Calculated properties

| crystal | space group | case | theory | result |
|---|---|---|---|---|
| O6SrTa3 | R3m | Ba(Sr), 1 in 5 | hybrid DFT (HSE06) | density of states within about 0.4 eV of the Fermi level 0.251 states/eV per atom |
| Ni3In | P63/mmc | Ag substituting for In, 1 in 6 | vdW-DF-cx | density of states within about 0.4 eV of the Fermi level 1.270 states/eV per atom; spin polarisation near the Fermi level -27.31 %; largest spin moment on one atom 0.264 μB |
| Ag4GaSn | C2/m | neutral Sn(i), 24-atom cell | BEEF-vdW | density of states within about 0.4 eV of the Fermi level 0.289 states/eV per atom |
| Al2C2CrNb3 | P3m1 | Zn(Al) (15-fold site), 1 in 8 | DFT (r2SCAN) | density of states within about 0.4 eV of the Fermi level 0.435 states/eV per atom |
| B2 CoTi | - | - | DFT-PBEsol | density of states within about 0.4 eV of the Fermi level 1.162 states/eV per atom; spin polarisation near the Fermi level 10.09 %; largest spin moment on one atom 0.769 μB |
| Ge6Nb2Ti | C222 | Sb(Ge) (next to 5 Ge, 2 Nb and 3 Ti), 1 in 24 | hybrid DFT (HSE06) | density of states within about 0.4 eV of the Fermi level 0.273 states/eV per atom |
| α-Ta5Si3 | I4/mcm | Pb substituting for Si (9-fold site), 16.7% Pb | r2SCAN+rVV10+SOC | density of states within about 0.4 eV of the Fermi level 0.359 states/eV per atom |
| Sc2SiZn2 | C2/m | - | vdW-DF2 | density of states within about 0.4 eV of the Fermi level 0.689 states/eV per atom |